{"compound": "Bi2MnSnS6", "space_group": "Pc", "method": "r2SCAN+rVV10", "crystallographic density Dx [g cm⁻³]": 5.84, "decomposition energy (negative if stable) [meV atom⁻¹]": 32, "crystal binding energy relative to isolated atoms [eV/atom]": 3.62}
{"compound": "RhPS", "space_group": "Pca21", "method": "r2SCAN+rVV10", "crystallographic density Dx [g cm⁻³]": 6.11, "decomposition energy (negative if stable) [meV atom⁻¹]": -221, "crystal binding energy relative to isolated atoms [eV/atom]": 5.04, "expt.": "RhPS (pyrite type): density 6.14 g/cm³ (298 K, X-ray density)"}
{"compound": "La2SrTe4", "space_group": "I-42d", "method": "r2SCAN", "crystallographic density Dx [g cm⁻³]": 6.17, "decomposition energy (negative if stable) [meV atom⁻¹]": 11, "crystal binding energy relative to isolated atoms [eV/atom]": 4.60}
{"compound": "Ni3IrO6", "space_group": "R3", "method": "r2SCAN", "crystallographic density Dx [g cm⁻³]": 7.94, "decomposition energy (negative if stable) [meV atom⁻¹]": 36, "crystal binding energy relative to isolated atoms [eV/atom]": 4.85}
{"compound": "Cu4TiAs2P2", "space_group": "P3m1", "method": "r2SCAN+rVV10", "crystallographic density Dx [g cm⁻³]": 6.21, "decomposition energy (negative if stable) [meV atom⁻¹]": 32, "electronic density of states at the Fermi level N(EF) [per eV per atom]": 0.38}
{"compound": "Al2OsFe5", "space_group": "P-4m2", "method": "r2SCAN", "crystallographic density Dx [g cm⁻³]": 8.73, "decomposition energy (negative if stable) [meV atom⁻¹]": 68, "crystal binding energy relative to isolated atoms [eV/atom]": 5.00, "electronic density of states at the Fermi level N(EF) [per eV per atom]": 0.49}
{"compound": "Pd2SnRuTe6", "space_group": "P21/c", "system": "no spin", "method": "r2SCAN+rVV10", "crystallographic density Dx [g cm⁻³]": 8.24, "crystal binding energy relative to isolated atoms [eV/atom]": 3.73, "electronic density of states at the Fermi level N(EF) [per eV per atom]": 0.382}
{"compound": "RhSr3O5", "space_group": "P-1", "method": "r2SCAN", "crystallographic density Dx [g cm⁻³]": 5.66, "decomposition energy (negative if stable) [meV atom⁻¹]": 19, "crystal binding energy relative to isolated atoms [eV/atom]": 5.16, "electronic density of states at the Fermi level N(EF) [per eV per atom]": 0.23}
{"compound": "Li2Zn3P2H2", "space_group": "I-42d", "method": "r2SCAN", "crystallographic density Dx [g cm⁻³]": 3.56, "decomposition energy (negative if stable) [meV atom⁻¹]": 132, "crystal binding energy relative to isolated atoms [eV/atom]": 2.42}
{"compound": "Ti4PtN3", "space_group": "P63/mmc", "method": "r2SCAN", "crystallographic density Dx [g cm⁻³]": 8.03, "decomposition energy (negative if stable) [meV atom⁻¹]": 32, "crystal binding energy relative to isolated atoms [eV/atom]": 6.53, "electronic density of states at the Fermi level N(EF) [per eV per atom]": 0.48}
{"compound": "MnGeSi2N5", "space_group": "Cm", "method": "r2SCAN", "crystallographic density Dx [g cm⁻³]": 4.02, "decomposition energy (negative if stable) [meV atom⁻¹]": 217, "crystal binding energy relative to isolated atoms [eV/atom]": 5.12}
{"compound": "La2ZnNiS6", "space_group": "Pc", "method": "r2SCAN+rVV10", "crystallographic density Dx [g cm⁻³]": 4.71, "decomposition energy (negative if stable) [meV atom⁻¹]": 79, "crystal binding energy relative to isolated atoms [eV/atom]": 4.88, "electronic density of states at the Fermi level N(EF) [per eV per atom]": 0.07}
{"compound": "Zn2CrS4", "space_group": "Fd-3m", "method": "r2SCAN+rVV10", "crystallographic density Dx [g cm⁻³]": 4.11, "decomposition energy (negative if stable) [meV atom⁻¹]": 357, "crystal binding energy relative to isolated atoms [eV/atom]": 3.37, "electronic density of states at the Fermi level N(EF) [per eV per atom]": 0.38}
{"compound": "RuCu2O4", "space_group": "P2/m", "method": "r2SCAN", "crystallographic density Dx [g cm⁻³]": 6.46, "decomposition energy (negative if stable) [meV atom⁻¹]": 42, "crystal binding energy relative to isolated atoms [eV/atom]": 4.55, "electronic density of states at the Fermi level N(EF) [per eV per atom]": 0.19}
{"compound": "ordered In0.5Al0.5Bi", "space_group": "Pna21", "method": "r2SCAN+rVV10", "crystallographic density Dx [g cm⁻³]": 6.70, "decomposition energy (negative if stable) [meV atom⁻¹]": 24, "crystal binding energy relative to isolated atoms [eV/atom]": 2.87, "electronic density of states at the Fermi level N(EF) [per eV per atom]": 0.00}
{"compound": "NbSe4", "space_group": "P4/mcc", "method": "r2SCAN", "crystallographic density Dx [g cm⁻³]": 5.95, "decomposition energy (negative if stable) [meV atom⁻¹]": 49, "crystal binding energy relative to isolated atoms [eV/atom]": 3.91, "electronic density of states at the Fermi level N(EF) [per eV per atom]": 0.23}
{"compound": "SnGeC", "space_group": "P-1", "method": "r2SCAN", "crystallographic density Dx [g cm⁻³]": 5.06, "decomposition energy (negative if stable) [meV atom⁻¹]": 52, "crystal binding energy relative to isolated atoms [eV/atom]": 4.87, "electronic density of states at the Fermi level N(EF) [per eV per atom]": 0.02}
{"compound": "RuMn3H", "space_group": "P4/mmm", "method": "r2SCAN", "crystallographic density Dx [g cm⁻³]": 7.68, "decomposition energy (negative if stable) [meV atom⁻¹]": 74, "crystal binding energy relative to isolated atoms [eV/atom]": 3.71, "electronic density of states at the Fermi level N(EF) [per eV per atom]": 0.47}
{"compound": "In6B", "space_group": "Pmmn", "method": "r2SCAN", "crystallographic density Dx [g cm⁻³]": 6.97, "crystal binding energy relative to isolated atoms [eV/atom]": 2.88, "electronic density of states at the Fermi level N(EF) [per eV per atom]": 0.37}
{"compound": "SnAuSrF7", "space_group": "Pc", "method": "r2SCAN", "crystallographic density Dx [g cm⁻³]": 5.91, "decomposition energy (negative if stable) [meV atom⁻¹]": 45, "crystal binding energy relative to isolated atoms [eV/atom]": 4.24}
{"compound": "Bi2Ta2O", "space_group": "Cmmm", "method": "r2SCAN+rVV10", "crystallographic density Dx [g cm⁻³]": 10.40, "decomposition energy (negative if stable) [meV atom⁻¹]": 272, "crystal binding energy relative to isolated atoms [eV/atom]": 5.55, "electronic density of states at the Fermi level N(EF) [per eV per atom]": 0.40}
{"compound": "Zn3BN3", "space_group": "R32", "method": "r2SCAN", "crystallographic density Dx [g cm⁻³]": 5.11, "crystal binding energy relative to isolated atoms [eV/atom]": 3.57, "electronic density of states at the Fermi level N(EF) [per eV per atom]": 0.201}
{"compound": "beta-Fe2O5P", "method": "r2SCANh", "crystallographic density Dx [g cm⁻³]": 4.16, "expt.": "Fe2O5P (Pnma): density 4.18 g/cm³ (single crystal, direct density measurement)"}
{"compound": "NbBi3O5", "space_group": "Pca21", "method": "r2SCAN+rVV10", "crystallographic density Dx [g cm⁻³]": 8.25, "decomposition energy (negative if stable) [meV atom⁻¹]": 99, "crystal binding energy relative to isolated atoms [eV/atom]": 4.91, "electronic density of states at the Fermi level N(EF) [per eV per atom]": 0.05}